We ran HSE06 on Fe on Al's site in zinc-blende AlAs (F-43m) (charge -1, 4 unpaired electrons) and found that its shortest Fe–As distance around Fe (×4) is 2.48 Å and its force constant k of the Fe–As stretch (4 nearest As atoms) is 5.2 eV/Å².